Simulation summary

Task: estimate the r2SCAN+rVV10 shifted to the HSE06 gap result for FRbSeTl2 (P2_1/m, no. 11).
Answer: n(589 nm) nearly ⊥ ab 2.68, n (λ = 589 nm, E at 6° to a) 3.64 and refractive index n_b at 589 nm 3.71

Q: What does r2SCAN shifted to the HSE06 gap give for LiO3RbTh (Cmcm, no. 63)?
A: The refractive index along the a axis at 589 nm is 1.87, the refractive index n_b at 589 nm is 1.75 and the real part of the refractive index for E ∥ c at 589 nm is 1.81.

Task: estimate the r2SCAN+U shifted to the HSE06 gap result for Na3LaMn3O3(AsO4)3 (P63/m).
Answer: n_o(589 nm) 1.84 and real part of the refractive index for E ∥ c at 589 nm 1.94

Q: What does r2SCAN+rVV10 shifted to the HSE06 gap give for Ba2CdS3 (Pnma, no. 62)?
A: The refractive index along the a axis at 589 nm is 2.35, the refractive index n_b at 589 nm is 2.37 and the real part of the refractive index for E ∥ c at 589 nm is 2.33.

Task: estimate the r2SCAN shifted to the HSE06 gap + spin-orbit coupling result for C2Na2O6Pb (R-3, no. 148).
Answer: n_o(589 nm) 1.84 and real part of the refractive index for E ∥ c at 589 nm 1.68

Q: What does r2SCAN+U shifted to the HSE06 gap give for Mn8O13F3 (Pm)?
A: The n (λ = 589 nm, E at 38° to a) is 1.76, the refractive index n_b at 589 nm is 2.60 and the index of refraction at 589 nm for light polarized 42° from the c-axis is 2.82.

Task: estimate the r2SCAN+rVV10 shifted to the HSE06 gap result for Sc2GeI2 (R-3m).
Answer: n_o(589 nm) 1.70 and real part of the refractive index for E ∥ c at 589 nm 3.50

Task: estimate the r2SCAN shifted to the HSE06 gap result for CdLiO2Rb (C2/m, no. 12).
Answer: index of refraction at 589 nm for light polarized 15° from the c-axis 1.85, refractive index n_b at 589 nm 1.97 and n (λ = 589 nm, E at 26° to a) 1.98

Q: What does r2SCAN+rVV10 shifted to the HSE06 gap give for As2Ba6Cl3Rh (C2/m, no. 12)?
A: The n(589 nm) nearly ⊥ ab is 3.31, the n (λ = 589 nm, E at 3° to a) is 3.84 and the refractive index n_b at 589 nm is 4.04.

Q: What does r2SCAN+U+rVV10 shifted to the HSE06 gap give for AgCl6MoRb (P312, no. 149)?
A: The n_o(589 nm) is 1.91 and the real part of the refractive index for E ∥ c at 589 nm is 1.84.

Q: What does r2SCAN+rVV10 shifted to the HSE06 gap give for AgGaP2S6 (C2, no. 5)?
A: The index of refraction at 589 nm for light polarized perpendicular to the ab-plane is 2.45, the refractive index n_b at 589 nm is 2.93 and the refractive index along the a axis at 589 nm is 2.93.

Task: estimate the r2SCAN shifted to the HSE06 gap result for La2SiO4(CO3) (P-1).
Answer: index of refraction at 589 nm for light polarized 16° from the c-axis 1.76, refractive index at 589 nm in a direction 34° from the b axis 1.84 and n (λ = 589 nm, E at 45° to a) 1.85

Task: estimate the r2SCAN+rVV10 shifted to the HSE06 gap result for Cl5CsCuY (C2/c, no. 15).
Answer: index of refraction at 589 nm for light polarized 29° from the c-axis 1.73, n (λ = 589 nm, E at 49° to a) 1.78 and refractive index n_b at 589 nm 1.79

Q: What does r2SCAN+rVV10 shifted to the HSE06 gap give for Cs3La2NpTe6 (C2/m, no. 12)?
A: The index of refraction at 589 nm for light polarized perpendicular to the ab-plane is 2.44, the refractive index n_b at 589 nm is 2.63 and the refractive index along the a axis at 589 nm is 2.76.

Q: What does r2SCAN shifted to the HSE06 gap give for Ag5F8Sc (C2, no. 5)?
A: The refractive index n_b at 589 nm is 1.73, the index of refraction at 589 nm for light polarized perpendicular to the ab-plane is 1.74 and the refractive index along the a axis at 589 nm is 1.80.

Q: What does r2SCAN+rVV10 shifted to the HSE06 gap give for C9H18ClN (P2_1, no. 4)?
A: The index of refraction at 589 nm for light polarized 5° from the c-axis is 1.63, the refractive index at 589 nm nearly normal to the bc plane is 1.63 and the refractive index n_b at 589 nm is 1.64.

Task: estimate the r2SCAN+rVV10 shifted to the HSE06 gap result for C20H14ClNO3 (P-1, no. 2).
Answer: refractive index at 589 nm in a direction 50° from the b axis 1.67, n (λ = 589 nm, E at 35° to a) 1.98 and index of refraction at 589 nm for light polarized 32° from the c-axis 2.24

Q: What does r2SCAN shifted to the HSE06 gap give for Ba2O8Se3 (P-1, no. 2)?
A: The refractive index at 589 nm in a direction 26° from the b axis is 1.74, the n (λ = 589 nm, E at 21° to a) is 1.78 and the index of refraction at 589 nm for light polarized 38° from the c-axis is 1.86.

Q: What does r2SCAN shifted to the HSE06 gap give for O3RaSe (P2_1/m, no. 11)?
A: The index of refraction at 589 nm for light polarized 18° from the c-axis is 1.75, the refractive index n_b at 589 nm is 1.87 and the n (λ = 589 nm, E at 35° to a) is 1.88.

Task: estimate the r2SCAN+rVV10 shifted to the HSE06 gap result for Cs2Pd3S4 (P6_3/mmc, no. 194).
Answer: n_o(589 nm) 2.70 and real part of the refractive index for E ∥ c at 589 nm 2.80

Q: What does r2SCAN+rVV10 shifted to the HSE06 gap give for BaLiScTe3 (Cmcm, no. 63)?
A: The refractive index along the a axis at 589 nm is 3.40, the refractive index n_b at 589 nm is 3.15 and the real part of the refractive index for E ∥ c at 589 nm is 3.44.

Q: What does r2SCAN+rVV10 shifted to the HSE06 gap give for Ag2Fr2HfSe4 (C222, no. 21)?
A: The refractive index along the a axis at 589 nm is 2.44, the refractive index n_b at 589 nm is 2.38 and the real part of the refractive index for E ∥ c at 589 nm is 2.43.

Task: estimate the r2SCAN shifted to the HSE06 gap result for H9KMnNa (Pnma, no. 62).
Answer: refractive index along the a axis at 589 nm 1.80, refractive index n_b at 589 nm 1.79 and real part of the refractive index for E ∥ c at 589 nm 1.79

Task: estimate the r2SCAN shifted to the HSE06 gap + spin-orbit coupling result for BiMg2VO6 (Cmcm).
Answer: refractive index along the a axis at 589 nm 2.08, refractive index n_b at 589 nm 2.02 and real part of the refractive index for E ∥ c at 589 nm 2.10